DFT results

When conduction-band electrons in CuAl₃P₂Se₂ [P4̄m2, No. 115] is calculated with r2SCAN + SOC (remark: The undoped crystal's own electrons and holes change the coefficient by 10 μV/K or more up to 10¹⁸ per cm³ at 900 K, and the second set's often at heavier doping and lower temperature too. Those values hang on the gap, and on giving electrons and holes the same relaxation time. r2SCAN usually makes a gap too narrow. HSE06 gives these bands a gap of 1.87 eV), the thermoelectric power at 300 K and a carrier density of 1e+18 cm⁻³ is -475 μV K⁻¹, the thermoelectric power at 300 K and a carrier density of 1e+19 cm⁻³ is -280 μV K⁻¹, the thermoelectric power at 300 K and a carrier density of 1e+20 cm⁻³ is -112 μV K⁻¹ and the thermoelectric power at 300 K and a carrier density of 1e+21 cm⁻³ is -29 μV K⁻¹.
We ran r2SCAN + SOC on conduction-band electrons in Na₃BeAlSi₂O₈ [P2₁2₁2, No. 18] and found that its thermoelectric power at 600 K and a carrier density of 1e+18 cm⁻³ is -493 μV K⁻¹, its thermoelectric power at 600 K and a carrier density of 1e+19 cm⁻³ is -298 μV K⁻¹ and its thermoelectric power at 600 K and a carrier density of 1e+20 cm⁻³ is -124 μV K⁻¹.
We ran r2SCAN + SOC on indium tin sulfide (In₄SnS₈) [R3m, No. 160] (remark: The undoped crystal's own electrons and holes change the coefficient by 10 μV/K or more up to 10¹⁸ per cm³ at 600 K and up to 10¹⁹ at 900 K, and the second set's often at heavier doping and lower temperature too. Those values, of which some even have their sign reversed, hang on the gap, and on giving electrons and holes the same relaxation time. r2SCAN usually makes a gap too narrow. HSE06 gives these bands a gap of 1.26 eV) and found that its intrinsic electrical conductivity in the a direction divided by the relaxation time at 600 K is 0.0096 ×10¹⁸ per Ω m s, its intrinsic electrical conductivity in the a direction divided by the relaxation time at 900 K is 0.18 ×10¹⁸ per Ω m s, its intrinsic electrical conductivity in the c direction divided by the relaxation time at 600 K is 0.0076 ×10¹⁸ per Ω m s and its intrinsic electrical conductivity in the c direction divided by the relaxation time at 900 K is 0.14 ×10¹⁸ per Ω m s.
We ran r2SCAN on Ca₃Al₃TaSi₂O₁₄ [P321, No. 150] and found that its Ca c-axis RMS displacement at 298 K is 0.085 angstrom, its u_rms of Ca perpendicular to c at 298 K is 0.103 angstrom, its Al c-axis RMS displacement at 298 K is 0.069 angstrom, its u_rms of Al perpendicular to c at 298 K is 0.076 angstrom, its Ta c-axis RMS displacement at 298 K is 0.059 angstrom and its u_rms of Ta perpendicular to c at 298 K is 0.069 angstrom.
When intermetallic TaMnCoAl [F4̄3m, No. 216] is calculated with HSE06 + SOC, the 900 K conductivity-to-relaxation-time ratio (undoped) is 0.0050 ×10¹⁸ per Ω m s.
We ran HSE06 on Ba₂As₂O₇ [P1̄, No. 2] and found that its high-frequency dielectric constant is 2.89, its refractive index is 1.70, its birefringence Δn is 0.035, its reflectance R (hν < Eg) is 0.067 and its electronic polarizability is 16.9 Å³ per formula unit.
When holes in barium indium arsenide (BaIn₂As₂) [P2/m, No. 10] is calculated with r2SCAN + SOC (remark: The undoped crystal's own electrons and holes change the coefficient by 10 μV/K or more up to 10¹⁸ per cm³ at 600 K and up to 10¹⁹ at 900 K, and the second set's often at heavier doping and lower temperature too. Those values hang on the gap, and on giving electrons and holes the same relaxation time. r2SCAN usually makes a gap too narrow. HSE06 gives these bands a gap of 0.67 eV), the maximum power factor divided by relaxation time at 300 K is 3.9 ×10¹⁰ W/(m K² s), the maximum power factor divided by relaxation time at 600 K is 9.1 ×10¹⁰ W/(m K² s) and the maximum power factor divided by relaxation time at 900 K is 16 ×10¹⁰ W/(m K² s).
We ran r2SCAN on LuAsO₄ [I4₁/amd, No. 141] (evaluated at temperature T = 600 K) and found that its κph is 5.2 W/m·K, its lattice thermal conductivity κl in the absence of isotopic disorder is 5.2 W/m·K, its lattice thermal conductivity of a polycrystal with 100 nm grains is 3.9 W/m·K, its phononic thermal diffusivity is 1.7 mm²/s, its isochoric heat capacity per unit volume is 2.98 MJ/(m³ K) and its heat-capacity-weighted anharmonic phonon linewidth as a percentage of frequency is 3.0.